Simulation summary

| compound | system | method | remark | ⁶⁷Zn NQCC (C_Q) [MHz] | ηQ |
|---|---|---|---|---|---|
| amorphous In-Ga-Zn oxide (In:Ga:Zn = 1:1:4) | Zn atom (bonded to 4 O; 3.28 Å from the defect) at an O vacancy holding one H (charge +1; as H on metal; the missing O was bonded to 1 Ga and 2 Zn; nearest metals Ga at 1.8 Å, Zn at 2.1 Å, Zn at 2.8 Å, Zn at 3.2 Å and Zn at 3.3 Å) | r2SCAN meta-GGA | such values missed their lab check; a learned potential made the glass | -16.1 | 0.81 |